Simulation summary

formula & case & theory & remark & change in electron barrier height, ΔΦ$_{B}$,n (positive = higher EWF) [eV] \\
\hline
interstitial O in a stack of monoclinic HfO2(001) between TiN(111) electrodes & 0.9 Å from the electrode's outer plane at interface 1, 6.3×10¹³ per cm² & GGA-PBEsol & one site in one model; the oxide holds a little charge at the Fermi level; only its sign was checked against measurements & 0.04 \\